the gas-phase ion-pair formation e⁻ + SiCl3(NiPr2) → SiCl3⁻ + NiPr2⁺ (rearranged) + e⁻ was studied in r2SCAN-D4//ωB97X-D3(BJ) (remark: not checked against measurements), where its thermochemical threshold at 0 K equals 6.27 eV.
Within CCSD(T)//ωB97X-D3(BJ), gaseous CHF=CH (name: 2-fluorovinyl radical) is found to have an adiabatic electron affinity E$_{ea}$ of 1.56 eV.
a freestanding HfO$_{2}$ membrane with (011) faces and 8 cation layers, derived from the polar oIII polymorph (Pca2_1) (polar axis c, with 3 × (O added as a peroxide) on each face per 37 Å² cell) was studied in LDA on r2SCAN+rVV10 geometries (remark: not checked against measurements), where its ΔE$_{bulk}$ of the parent phase relative to the m-phase (P21/c) equals 48.6 meV per cation and its electron potential energy in vacuum outside the positive polar surface minus that outside the negative one equals -1.10 eV.
Within DD-PBE0 on HSE06 geometries, the H$_{i}$–O$_{i}$ center in bixbyite diindium trioxide (charge 0, spin 1/2, about C1 symmetry, nucleus: In with 6 O at 2.13 to 2.26 Å, 2.5 Å from the atom with the most spin) (remark: this charge is never the stable one; the isotropic part lacks core polarization) is found to have an isotropic part of the ¹¹⁵In hyperfine interaction of -106 MHz and an axial component of the ¹¹⁵In hyperfine tensor, (A∥ − a$_{iso}$)/2 of -2.40 MHz.